{"compound": "TiHfSe4", "space_group": "No. 31", "method": "TPSS", "remark": "doubtful: it includes the strain energy of another functional's geometry", "heat of formation [eV atom⁻¹]": -1.1}
{"compound": "NaCuHgHfSSe3", "space_group": "P1", "method": "r2SCAN", "heat of formation [eV atom⁻¹]": -0.9}
{"compound": "Ga3PAs2", "space_group": "No. 139", "method": "r2SCAN", "heat of formation [eV atom⁻¹]": 0.0}
{"compound": "Zn4HgTe5", "space_group": "No. 119", "method": "r2SCAN", "heat of formation [eV atom⁻¹]": -0.5}